Calculated properties

- Cs₂GeI₆Pb (P4/mmm, no. 123), under 1.5 GPa pressure: PBE volumetric change -7.529 %
- InNbS₄ (R-3m, no. 166), under 5 GPa pressure: PBEsol volumetric change -5.340 %
- molybdenum diboride (P6₃/mmc, no. 194), under 16 GPa pressure: PBEsol volumetric change -4.561 %
- MoS₂Se₂W (R3m, no. 160), under 3 GPa pressure: PBE+D3(BJ) volumetric change -4.750 %
- anti-CdCl2-type caesium oxide (R-3m, no. 166), under 4 GPa pressure: r2SCAN volumetric change -17.59 %
- AlBN₂ (P3m1, no. 156), under 16 GPa pressure: PBEsol volumetric change -5.561 %
- F₂GeN₂Si (Cmmm, no. 65), under 3 GPa pressure: PBE+D3(BJ) volumetric change -3.277 %
- CoRh (R-3m, no. 166), under 3 GPa pressure: PBEsol volumetric change -1.207 %
- Al₂GaNP₂ (P3m1, no. 156), under 1.5 GPa pressure: PBE volumetric change -1.590 %
- Ta2O5 (I4/mmm), at 3 GPa: PBE volumetric change -2.063 %
- Mg₂O₂PSc (I4/mmm, no. 139), under 16 GPa pressure: r2SCAN volumetric change -10.10 %
- BaZnSe2 (P3m1), at 1.5 GPa: PBE volumetric change -5.133 %
- InGaN2 (R-3m), at 8 GPa: PBEsol volumetric change -3.603 %
- SnMgTe2 (P-6m2), at 2 GPa: rev-vdW-DF2 volumetric change -8.204 %
- SnPb3 (P3m1), at 0.5 GPa: LDA volumetric change -1.354 %
- wurtzite boron phosphide, under 7.5 GPa pressure: LDA volumetric change -3.881 %
- CuPt-ordered GaAs₀.₅Sb₀.₅ (R3m, no. 160), under 1.5 GPa pressure: PBE volumetric change -2.653 %
- Ca₂ClF₃ (R3m, no. 160), under 6 GPa pressure: PBE volumetric change -9.521 %
- C₆Si₅V (P-4m2, no. 115), under 10 GPa pressure: PBEsol volumetric change -4.136 %
- Cu2SSe (P-6m2), at 9 GPa: PBE volumetric change -9.547 %
- GeO₁₂SiSn₂Zn₄ (R3, no. 146), under 10 GPa pressure: PBE volumetric change -4.710 %
- Al₂CaO₆Sn (R32, no. 155), under 10 GPa pressure: r2SCAN volumetric change -4.747 %
- ReS₄Ti (P-6m2, no. 187), under 2 GPa pressure: rev-vdW-DF2 volumetric change -3.779 %
- PtSeTe (P3m1), at 2 GPa: PBE+D3(BJ) volumetric change -2.494 %